{"compound": "tetragonal CSe₂ (carbon diselenide)", "space_group": "P4₂/mnm, no. 136", "method": "DD-RSH-CAM", "calculated direct band gap [eV]": 4.131}
{"compound": "monoclinic RuFeP₄", "space_group": "P2/m, no. 10", "system": "+2% biaxial strain in the (001) plane", "method": "r²SCAN+rVV10", "calculated direct band gap [eV]": 0.654}
{"compound": "monoclinic Ge₂H₂Cl₄", "space_group": "P2₁/c, no. 14", "method": "rVV10", "calculated direct band gap [eV]": 3.610}
{"compound": "trigonal MgZnMo₂N₄", "space_group": "P3̄m1, no. 164", "system": "-3.6% uniaxial strain along [0001]", "method": "DFT-PBEsol", "calculated direct band gap [eV]": 1.851}
{"compound": "wolframite-type scandium tantalate", "system": "+2.4% uniaxial strain along [010], other dimensions held", "method": "DFT-HSE06", "calculated direct band gap [eV]": 5.728}
{"compound": "monoclinic Ge₂H₁₂B₂N₂", "space_group": "P2₁/c, no. 14", "system": "at 4 GPa", "method": "rVV10", "calculated direct band gap [eV]": 3.266}
{"compound": "monoclinic BaZnGeS₄", "space_group": "P2₁/m, no. 11", "method": "DFT-HSE06", "calculated direct band gap [eV]": 3.066, "median energy of optical excitations [eV]": 7.450}
{"compound": "hexagonal Kr (krypton)", "space_group": "P6₃/mmc, no. 194", "method": "TM", "calculated direct band gap [eV]": 7.353, "lab value": "Kr (solid, Fm-3m): band gap 11.7 eV (20 K, optical absorption)"}
{"compound": "monoclinic ZnIn₂SnN₄", "space_group": "Pm, no. 6", "system": "on the lattice of ZnGa2SnN4", "method": "DFT (LDA)", "remark": "doubtful: the gap is so narrow that the bands may be crossed or inverted", "calculated direct band gap [eV]": 0.110}
{"compound": "trigonal HgZn₅S₅Se", "space_group": "P3m1, no. 156", "system": "-0.8% uniaxial strain along [0001]", "method": "M11", "calculated direct band gap [eV]": 6.701, "median energy of optical excitations [eV]": 12.04}
{"compound": "AgLuTe2", "space_group": "R-3m", "method": "DFT-HSE06", "calculated direct band gap [eV]": 2.543, "hole conductivity effective mass (directional harmonic mean) [m0]": 0.236}
{"compound": "monoclinic C₆H₁₄Se₅", "space_group": "C2, no. 5", "system": "at 3 GPa", "method": "rVV10", "calculated direct band gap [eV]": 2.543}
{"compound": "orthorhombic BeMg₂SeTe₂", "space_group": "Imm2, no. 44", "system": "+2.4% biaxial strain in the (010) plane, other dimensions held", "method": "DFT-HSE06", "calculated direct band gap [eV]": 2.698, "median energy of optical excitations [eV]": 6.136, "elastic strain energy [meV per atom]": 9.656, "direction-averaged in-plane stress σ_ip (positive for tension) [GPa]": 2.286}
{"compound": "trigonal Bi₄As₂Se₃", "space_group": "P3̄m1, no. 164", "system": "-1.5% uniaxial strain along [1-100]", "method": "HSE06+D3", "calculated direct band gap [eV]": 0.747, "elastic strain energy [meV per atom]": 1.804, "σ_uniaxial (tensile > 0) [GPa]": -1.274}
{"compound": "trigonal Bi₂Sb₄SeTe₈", "space_group": "P3m1, no. 156", "system": "+4.5% shear strain between [1-100] and [11-20]", "method": "HSE06+D3", "calculated direct band gap [eV]": 0.403, "elastic strain energy [meV per atom]": 5.121, "tangential stress [GPa]": 1.185}
{"compound": "thortveitite (scandium disilicate)", "space_group": "C2/m, no. 12", "method": "MVS", "calculated direct band gap [eV]": 5.394}